Calculations on a top La atom (originally bonded to 9 F) carrying 1 OCH3 (the surface has 1 F fewer) on LaF$_{3}$ surface with (0001) orientation (cell area 1.33 nm²) with r2SCAN+rVV10 yield a QTAIM charge of the La atom of 2.38 e, a summed ligand Bader charge of -0.72 e, an outward shift of the La atom of 0.00 Å, a minimum La-surface bond length of 2.41 Å and a residual coordination number of the La atom to the surface of 8.